Simulation summary

## m-HfO2 (011) slab in vacuum (P21/c, 8 cation layers), clean slab with optimized in-plane lattice vectors, areas as cleaved
r2SCAN+rVV10 results
remark: not checked against measurements
cation sublattice layer spacing L1–L2 (L1 at the surface, both faces averaged): 1.249 Å
cation sublattice layer spacing L2–L3 (L1 at the surface, both faces averaged): 2.276 Å
cation sublattice layer spacing L3–L4 (L1 at the surface, both faces averaged): 1.473 Å
cation sublattice layer spacing L4–L5 (L1 at the surface, both faces averaged): 2.178 Å